First-principles data

r2SCAN predicts that Au<sub>3</sub>Nb<sub>12</sub>Rh (No. 47) has an absorption of a small sphere in water (400 to 700 nm) of 10 μm²/μm³ and an absorption of a small sphere in water (700 to 1350 nm) of 3.0 μm²/μm³.

r2SCAN predicts that SrRh2Zn9 (I41/amd) has an absorption of a small sphere in water (400 to 700 nm) of 18 μm²/μm³ and an absorption of a small sphere in water (700 to 1350 nm) of 4.2 μm²/μm³.

r2SCAN gives Au<sub>6</sub>Ge<sub>2</sub>Sr (No. 123) an absorption of a small sphere in water (400 to 700 nm) of 17 μm²/μm³ and an absorption of a small sphere in water (700 to 1350 nm) of 5.4 μm²/μm³.

r2SCAN predicts that Rh2FeSi (P4/mmm) has an absorption of a small sphere in water (400 to 700 nm) of 14 μm²/μm³ and an absorption of a small sphere in water (700 to 1350 nm) of 5.8 μm²/μm³.

r2SCAN predicts that Pt<sub>5</sub>RhY<sub>6</sub> (No. 71) has an absorption of a small sphere in water (400 to 700 nm) of 30 μm²/μm³ and an absorption of a small sphere in water (700 to 1350 nm) of 7.2 μm²/μm³.

r2SCAN gives AlNi<sub>3</sub>Si<sub>2</sub> (No. 164) an absorption of a small sphere in water (400 to 700 nm) of 19 μm²/μm³ and an absorption of a small sphere in water (700 to 1350 nm) of 6.1 μm²/μm³.

r2SCAN gives Al<sub>2</sub>CGe<sub>2</sub>Sc<sub>2</sub> (No. 139) an absorption of a small sphere in water (400 to 700 nm) of 13 μm²/μm³ and an absorption of a small sphere in water (700 to 1350 nm) of 4.0 μm²/μm³.

r2SCAN gives P<sub>3</sub>Rh<sub>5</sub>Sr (No. 63) an absorption of a small sphere in water (400 to 700 nm) of 14 μm²/μm³ and an absorption of a small sphere in water (700 to 1350 nm) of 4.7 μm²/μm³.

r2SCAN gives GaRh<sub>3</sub>Zn<sub>3</sub> (No. 65) an absorption of a small sphere in water (400 to 700 nm) of 20 μm²/μm³ and an absorption of a small sphere in water (700 to 1350 nm) of 7.2 μm²/μm³.

r2SCAN predicts that AgAu<sub>5</sub>Zn<sub>8</sub> (No. 82) has an absorption of a small sphere in water (400 to 700 nm) of 10 μm²/μm³ and an absorption of a small sphere in water (700 to 1350 nm) of 2.3 μm²/μm³.

r2SCAN gives AuCuGa<sub>2</sub> (No. 44) an absorption of a small sphere in water (400 to 700 nm) of 9.0 μm²/μm³ and an absorption of a small sphere in water (700 to 1350 nm) of 3.1 μm²/μm³.

r2SCAN gives TbRhZn (Pnma) an absorption of a small sphere in water (400 to 700 nm) of 14 μm²/μm³ and an absorption of a small sphere in water (700 to 1350 nm) of 5.3 μm²/μm³.

r2SCAN+rVV10 gives Cs<sub>3</sub>I<sub>9</sub>Sn<sub>2</sub> (No. 164) an absorption of a small sphere in water (400 to 700 nm) of 3.7 μm²/μm³ and an absorption of a small sphere in water (700 to 1350 nm) of 4.5 μm²/μm³.

r2SCAN predicts that BLaPtRh<sub>2</sub> (No. 123) has an absorption of a small sphere in water (400 to 700 nm) of 12 μm²/μm³ and an absorption of a small sphere in water (700 to 1350 nm) of 2.8 μm²/μm³.

r2SCAN predicts that MoSi<sub>2</sub>Ti<sub>8</sub> (No. 12) has an absorption of a small sphere in water (400 to 700 nm) of 13 μm²/μm³ and an absorption of a small sphere in water (700 to 1350 nm) of 4.5 μm²/μm³.

r2SCAN predicts that half-Heusler FeSbTi has an absorption of a small sphere in water (400 to 700 nm) of 8.1 μm²/μm³ and an absorption of a small sphere in water (700 to 1350 nm) of 4.0 μm²/μm³.